Computed values

According to r²SCAN, K3TlCr2O8 (P-3m1, trigonal) has a m_e* (DOS) of 5.9 m₀, an effective density of states in the conduction band at 300 K of 3.6e+20 per cm³, an energy separation between the two lowest conduction bands of 0.01 eV, a hole effective mass of 4.5 m₀, a density of states effective mass of holes of 7.3 m₀ and an effective DOS N_v (T = 300 K) of 4.9e+20 per cm³.

According to r²SCAN, alpha-NaNH2 (Fddd) has a m_e* (DOS) of 0.47 m₀, an effective density of states in the conduction band at 300 K of 8e+18 per cm³, an energy separation between the two lowest conduction bands of 3.15 eV, a hole effective mass of 2.5 m₀, a density of states effective mass of holes of 5.6 m₀ and an effective DOS N_v (T = 300 K) of 3.3e+20 per cm³.

According to r2SCAN+U, NaNiFeF6 (P-31c) has a m_e* (DOS) of 35 m₀, an effective density of states in the conduction band at 300 K of 5.2e+21 per cm³, a ΔE to next CB (same spin) of 0.01 eV and a splitting between the top valence band and the next same-spin band of 0.00 eV.

At the r²SCAN level, AgSbTeO6 (P-31c) shows a m_e* (DOS) of 0.35 m₀, an effective density of states in the conduction band at 300 K of 5.2e+18 per cm³, an energy separation between the two lowest conduction bands of 0.98 eV, a hole effective mass of 1.8 m₀, a density of states effective mass of holes of 12 m₀ and an effective DOS N_v (T = 300 K) of 1e+21 per cm³.

At the r2SCAN+rVV10 level, BaCdSbCl (P4/nmm) shows a m_e* (DOS) of 0.29 m₀, an effective density of states in the conduction band at 300 K of 4e+18 per cm³, an energy separation between the two lowest conduction bands of 1.52 eV, a hole effective mass of 0.46 m₀, a density of states effective mass of holes of 1.5 m₀ and an effective DOS N_v (T = 300 K) of 4.4e+19 per cm³.

According to r²SCAN, dicesium potassium hexacyanoferrate(III) (P2_1/c, monoclinic) has a m_e* (DOS) of 15 m₀, an effective density of states in the conduction band at 300 K of 1.4e+21 per cm³, a ΔE to next CB (same spin) of 0.00 eV, an exchange splitting between the conduction band minima of the two spin channels of 3.18 eV, a density of states effective mass of holes of 14 m₀ and an effective DOS N_v (T = 300 K) of 1.3e+21 per cm³.

At the r2SCAN+U+rVV10 level, Li2MoBr6 (R-3, rhombohedral) shows a m_e* (DOS) of 0.65 m₀, an effective density of states in the conduction band at 300 K of 1.3e+19 per cm³, a ΔE to next CB (same spin) of 2.71 eV, an exchange splitting between the conduction band minima of the two spin channels of 1.69 eV, a hole effective mass of 1.9 m₀ and a density of states effective mass of holes of 3.7 m₀.

At the r2SCAN+rVV10 level, Fr2NaTlCl6 (Fm-3m, cubic) shows a m_e* (DOS) of 0.46 m₀, an effective density of states in the conduction band at 300 K of 7.8e+18 per cm³, an energy separation between the two lowest conduction bands of 4.09 eV, a hole effective mass of 3.2 m₀, a density of states effective mass of holes of 11 m₀ and an effective DOS N_v (T = 300 K) of 8.9e+20 per cm³.

At the r2SCAN+U level, NiAlCrO4 (P4_1, tetragonal) shows a m_e* (DOS) of 7.8 m₀, an effective density of states in the conduction band at 300 K of 5.5e+20 per cm³, a ΔE to next CB (same spin) of 0.00 eV, an exchange splitting between the conduction band minima of the two spin channels of 1.27 eV, a hole effective mass of 11 m₀ and a density of states effective mass of holes of 13 m₀.

According to r2SCAN+rVV10, C10H15N3OS (P-1, triclinic) has a m_e* (DOS) of 5.1 m₀, an effective density of states in the conduction band at 300 K of 2.9e+20 per cm³, an energy separation between the two lowest conduction bands of 0.06 eV, a hole effective mass of 6.1 m₀, a density of states effective mass of holes of 6.5 m₀ and an effective DOS N_v (T = 300 K) of 4.2e+20 per cm³.

According to r2SCAN+rVV10, AsS (P212121) has a m_e* (DOS) of 1.8 m₀, an effective density of states in the conduction band at 300 K of 6e+19 per cm³, an energy separation between the two lowest conduction bands of 0.00 eV, a hole effective mass of 1.8 m₀, a density of states effective mass of holes of 3.3 m₀ and an effective DOS N_v (T = 300 K) of 1.5e+20 per cm³.

According to r²SCAN, RuOsP4 (P2/m, monoclinic) has a m_e* (DOS) of 1.5 m₀, an effective density of states in the conduction band at 300 K of 4.5e+19 per cm³, an energy separation between the two lowest conduction bands of 0.35 eV, a hole effective mass of 0.47 m₀, a density of states effective mass of holes of 0.73 m₀ and an effective DOS N_v (T = 300 K) of 1.6e+19 per cm³.

At the r2SCAN+rVV10 level, C7H12O10SZn (Cc, monoclinic) shows a m_e* (DOS) of 9.8 m₀, an effective density of states in the conduction band at 300 K of 7.7e+20 per cm³, an energy separation between the two lowest conduction bands of 0.12 eV, a hole effective mass of 34 m₀, a density of states effective mass of holes of 15 m₀ and an effective DOS N_v (T = 300 K) of 1.4e+21 per cm³.

According to r²SCAN, ZnGa2Se2S2 (P1, triclinic) has a m_e* (DOS) of 0.21 m₀, an effective density of states in the conduction band at 300 K of 2.4e+18 per cm³, an energy separation between the two lowest conduction bands of 0.93 eV, a hole effective mass of 0.72 m₀, a density of states effective mass of holes of 1.6 m₀ and an effective DOS N_v (T = 300 K) of 5.1e+19 per cm³.

At the r2SCAN+U+rVV10 level, TlMoCl6 (R-3m) shows a m_e* (DOS) of 7.7 m₀, an effective density of states in the conduction band at 300 K of 5.4e+20 per cm³, a ΔE to next CB (same spin) of 0.00 eV, an exchange splitting between the conduction band minima of the two spin channels of 0.76 eV, a hole effective mass of 1.5 m₀ and a density of states effective mass of holes of 1.4 m₀.

According to r2SCAN+rVV10, Cs2La2Te3S (P3m1, trigonal) has a m_e* (DOS) of 1.5 m₀, an effective density of states in the conduction band at 300 K of 4.4e+19 per cm³, an energy separation between the two lowest conduction bands of 0.23 eV, a hole effective mass of 1.0 m₀, a density of states effective mass of holes of 2.2 m₀ and an effective DOS N_v (T = 300 K) of 8.2e+19 per cm³.

At the r²SCAN level, Rb2KPu3O12 (R-3m) shows a m_e* (DOS) of 3.3 m₀, an effective density of states in the conduction band at 300 K of 1.5e+20 per cm³, a ΔE to next CB (same spin) of 0.24 eV, an exchange splitting between the conduction band minima of the two spin channels of 0.06 eV, a hole effective mass of 5.3 m₀ and a density of states effective mass of holes of 3.2 m₀.

At the r2SCAN+rVV10 level, C14H10F2O4S2 (P-1) shows a m_e* (DOS) of 7.9 m₀, an effective density of states in the conduction band at 300 K of 5.6e+20 per cm³, an energy separation between the two lowest conduction bands of 0.08 eV, a hole effective mass of 9.8 m₀, a density of states effective mass of holes of 7.5 m₀ and an effective DOS N_v (T = 300 K) of 5.1e+20 per cm³.

According to r2SCAN+U, SrV6O11 (Cc, monoclinic) has a m_e* (DOS) of 2.4 m₀, an effective density of states in the conduction band at 300 K of 9.5e+19 per cm³, a ΔE to next CB (same spin) of 0.00 eV, an exchange splitting between the conduction band minima of the two spin channels of 0.81 eV, a hole effective mass of 8.7 m₀ and a density of states effective mass of holes of 9.1 m₀.

At the r²SCAN level, BaCu(SeO3)2 (Pmn21) shows a m_e* (DOS) of 3.7 m₀, an effective density of states in the conduction band at 300 K of 1.8e+20 per cm³, a ΔE to next CB (same spin) of 0.05 eV, an exchange splitting between the conduction band minima of the two spin channels of 2.46 eV, a hole effective mass of 3.0 m₀ and a density of states effective mass of holes of 4.6 m₀.

At the r²SCAN level, CaCu3Pt4O12 (Im-3, cubic) shows a m_e* (DOS) of 2.4 m₀, an effective density of states in the conduction band at 300 K of 9.5e+19 per cm³, a ΔE to next CB (same spin) of 0.00 eV, a hole effective mass of 2.8 m₀, a density of states effective mass of holes of 10 m₀ and an effective DOS N_v (T = 300 K) of 8e+20 per cm³.

At the r²SCAN level, RbYSi2O6 (C2/c, monoclinic) shows a m_e* (DOS) of 0.55 m₀, an effective density of states in the conduction band at 300 K of 1e+19 per cm³, an energy separation between the two lowest conduction bands of 0.87 eV, a hole effective mass of 7.0 m₀, a density of states effective mass of holes of 11 m₀ and an effective DOS N_v (T = 300 K) of 9.2e+20 per cm³.

At the r2SCAN+U level, SrV(BO3)2 (P-1) shows a m_e* (DOS) of 6.8 m₀, an effective density of states in the conduction band at 300 K of 4.4e+20 per cm³, a ΔE to next CB (same spin) of 0.02 eV, a hole effective mass of 8.0 m₀, a density of states effective mass of holes of 10 m₀ and an effective DOS N_v (T = 300 K) of 8.2e+20 per cm³.

According to r2SCAN+rVV10, AsOF (Cc, monoclinic) has a m_e* (DOS) of 1.9 m₀, an effective density of states in the conduction band at 300 K of 6.5e+19 per cm³, an energy separation between the two lowest conduction bands of 0.38 eV, a hole effective mass of 2.0 m₀, a density of states effective mass of holes of 4.4 m₀ and an effective DOS N_v (T = 300 K) of 2.3e+20 per cm³.